First-principles data

DFT (r2SCAN) gives AlFe11Y in P4/nmm a cell volume per atom of 13.7 A^3/atom.
r²SCAN+rVV10 predicts that Sc5Te4Se4 in P2/c has a cell volume per atom of 27.2 A^3/atom.
hybrid DFT (HSE06) gives SrLi2SiO4 in Ama2 a cell volume per atom of 11.2 A^3/atom.
r²SCAN+rVV10 gives Mo4LaPb3O15N in P1 a cell volume per atom of 14.6 A^3/atom.
r²SCAN+rVV10 predicts that ordered PtSe1.5S0.5 in P-3m1 has a cell volume per atom of 20.7 A^3/atom.
r²SCAN+rVV10 predicts that ordered Ba0.375Ca0.625Te in R-3m has a cell volume per atom of 36.1 A^3/atom.
r²SCAN+rVV10 predicts that Ga2ScAs2Te2 in P-3m1 has a cell volume per atom of 27.3 A^3/atom.
r²SCAN+U+rVV10 predicts that RhCrCl6 in R3 has a cell volume per atom of 21.9 A^3/atom.